Computed values

With PBEsol+DMFT, we obtain for the (110) surface of HfIrCoAl in F-43m (4.3 Å film) a largest lasting moment of a d shell in the paramagnet of 0.181 μB, a largest instantaneous moment of a d shell of 1.430 μB and a mass enhancement of the quasiparticles of 1.236.

With PBEsol+DMFT, we obtain for a neutral Sb interstitial in BaMoSbO6 in P312 (27-atom cell) a largest lasting moment of a d shell in the paramagnet of 0.925 μB and a largest instantaneous moment of a d shell of 1.802 μB.